First-principles data

monoclinic Cu4KRbCl4I2 (space group Pm); SG4; V/N 26 A^3/atom
rhombohedral Cd4MgS3Te2 (space group R3m), -3% uniaxial strain parallel to [0001]; r2SCAN meta-GGA; V/N 28 A^3/atom